Simulation summary

[ωB97M-V//PBE0-D3(BJ)] gas-phase reaction VEt4 + NH3 → VEt3(NH2) + C2H6 (remark: not checked against measurements): 298 K reaction enthalpy = -109.7 kJ/mol, ΔG_r at 298 K and 1 bar = -113 kJ/mol, ΔG_r at 500 K and 1 bar = -116 kJ/mol, ΔG_r at 700 K and 1 bar = -119 kJ/mol
[ωB97M-V//ωB97X-D3(BJ)] gas-phase reaction HfCpCl3 + cyclo[CH2SiH2CH2SiH2] → Hf(CH2SiH2CH2SiH2Cl)CpCl2, second reactant: a molecular model of a carbosilane ring of two Si; surface modeled: a low-k organosilicate (remark: not checked against measurements): ΔH_r(T = 298 K) = -13.2 kJ/mol, ΔG_r at 1 bar and 100 °C = 53.2 kJ/mol, ΔG_r at 1 bar and 200 °C = 72.4 kJ/mol, ΔG_r at 1 bar and 300 °C = 91.5 kJ/mol, ΔG_r at 1 bar and 400 °C = 110.7 kJ/mol
[r²SCAN-D4//ωB97X-D3(BJ)] vapor-phase conversion of MoF6 and AlH(CH3)2 into MoHF5 and Al(CH3)2F by exchange of ligands (remark: not checked against measurements): ΔH_r(T = 298 K) = -57.8 kJ/mol
[PW6B95-D3(BJ)//ωB97X-D3(BJ)] the gas-phase reaction Ru(dmpd)2 + Si(OH)4 → Ru(OSi(OH)3)(dmpd) + Hdmpd, second reactant: a molecular model of a silanol, in a model with no Si-H; surface modeled: silica; Hdmpd: 2,4-dimethyl-1,3-pentadiene, dmpd: 2,4-dimethylpentadienyl (remark: not checked against measurements; the new group bends back onto the metal, which a surface may not allow): ΔH_r(T = 298 K) = 111.5 kJ/mol
[ωB97M-V//PBE0-D3(BJ)] gas-phase reaction CoHCl → Co + HCl (remark: not checked against measurements): 298 K reaction enthalpy = 182.5 kJ/mol, ΔG_r at 298 K and 1 bar = 150 kJ/mol, ΔG_r at 500 K and 1 bar = 128 kJ/mol, ΔG_r at 700 K and 1 bar = 107 kJ/mol
[PBE0-D3(BJ)] gas-phase reaction Ir(allyl)(CO)2 + NH3 → Ir(NH2)(CO)2 + propene (remark: not checked against measurements): 298 K reaction enthalpy = 74.9 kJ/mol, ΔS_rxn at 298 K and 1 bar = 31 J/(mol K)
[PBE0-D3(BJ)] the gas-phase reaction TiCp(OMe)3 + HF → TiCpF(OMe)2 + MeOH (remark: not checked against measurements): 298 K reaction enthalpy = -45.5 kJ/mol, ΔS_rxn at 298 K and 1 bar = 13 J/(mol K)
[ωB97M(2)//PBE0-D3(BJ)] the gas-phase reaction InH2(tBu) → InH3 + Me2C=CH2 (remark: not checked against measurements): 298 K reaction enthalpy = 71.7 kJ/mol
[RPBE//PBE0-D3(BJ)] gas-phase reaction Ni(CO)4 → Ni(CO)3 + CO (remark: the same calculation in ωB97M-V missed its lab check): ΔH_r(T = 298 K) = 96.3 kJ/mol
[PBE0-D3(BJ)] the gas-phase reaction Sn(vinyl)Cl3 → SnHCl3 + C2H2 (remark: not checked against measurements): 298 K reaction enthalpy = 191.3 kJ/mol, ΔS_rxn at 298 K and 1 bar = 135 J/(mol K)
[PW6B95-D3(BJ)//ωB97X-D3(BJ)] gas-phase reaction HCl + Si(CH3)(OSiH3)3 → CH4 + SiCl(OSiH3)3, second reactant: a molecular model of a methyl; surface modeled: a low-k organosilicate (remark: not checked against measurements): ΔH_r(T = 298 K) = -92.7 kJ/mol
[r²SCAN+rVV10//PBE0-D3(BJ)] gas-phase reaction CH3C(CH2)NC(CH3)NCCH2 → CH3C(CH2)NCCH3 + CH2CN (remark: not checked against measurements): ΔH_r(T = 298 K) = 224.9 kJ/mol